Simulation summary

At the r²SCAN with HSE06's shift level, amorphous Hf79Lu21 oxynitride with 50% N (remark: a learned potential made the glass) shows a calculated optical gap E_opt from Tauc extrapolation of 3.37 eV and a n (λ = 633 nm) of 2.433.
According to r²SCAN with HSE06's shift, melt-quenched amorphous Zn–Mg–Zr–O (35.1 at.% Zn, 7.1 at.% Mg, 5.2 at.% Zr and 52.6 at.% O) (remark: a learned potential made the glass) has a n (λ = 633 nm) of 1.991.